Simulation summary

r2SCAN run on Mg5InAl in C2/c finished: formation energy from the elements = 0.0 eV per atom
r2SCAN run on ScMgAgIn in F-43m (remark: metallic, and in good metals electrons carry most of the heat) finished: Pugh ratio (K/G) = 2.32, longitudinal speed of sound = 4.36 km s⁻¹, transverse sound velocity = 2.28 km s⁻¹, average sound speed v_avg = 2.55 km s⁻¹, Θ_D = 278 K, minimal lattice thermal conductivity (k_min) = 0.67 W/m-K